DFT results

r²SCAN+rVV10 gives the reaction W-O + HCl → W-Cl + H-O of one molecule with one W-O bond in amorphous-phase WO3 (at one 1.7 Å bond picked for a low transition state, with the attacked W bonded to 4 O, and the leaving O to 1 W, in the product) (remark: a learned potential made the glass; other bonds change too; its cells are open ones, with large voids; the molecule splits at another bond first; the attacked bond doesn't fully break) a Bader charge of the attacked W of 2.98 e, a Bader charge of the leaving O of -1.11 e, a Bader charge of the molecule's Cl of -0.56 e and a Bader charge of the transferred H of 0.68 e.